AgCuAl2 [P63mc]; DFT (r2SCAN); density: 6.113 g/cm³; mean distance to the nearest neighbour: 2.519 Å; lattice constant a: 4.246 Å; lattice constant c: 7.842 Å; mean distance from the Ag site to its 11 nearest neighbours: 2.733 Å
In2BBi3 [No. 8]; DFT-PBEsol; density: 9.440 g/cm³; mean distance to the nearest neighbour: 2.623 Å; lattice constant a: 5.761 Å; lattice constant b: 5.454 Å; lattice constant c: 10.07 Å; β of the conventional cell: 105.3 °